Computed values

Compound	Symmetry	System	Theory	Result
monoclinic Hf6AlGa2N3	C2/m, #12	-	r²SCAN	density of states within about 0.4 eV of the Fermi level 0.327 states/eV per atom
monoclinic Sn3Si3C4Ge2	Cm, #8	-0.8% biaxial strain in the (001) plane	LAK	density of states within about 0.4 eV of the Fermi level 0.102 states/eV per atom
trigonal CoPt2Ni9	P-3m1, #164	-1% biaxial strain in the (0001) plane	r²SCAN	density of states within about 0.4 eV of the Fermi level 0.907 states/eV per atom; spin polarisation near the Fermi level -66.59 %; largest spin moment on one atom 1.997 μB; energy relative to the unstrained cell 3.443 meV/atom; mean in-plane stress, positive in tension -4.786 GPa
cubic Ni2AuIn	Pm-3m, #221	-	r²SCAN	density of states within about 0.4 eV of the Fermi level 0.586 states/eV per atom; energy relative to the Fm-3m order 38.33 meV/atom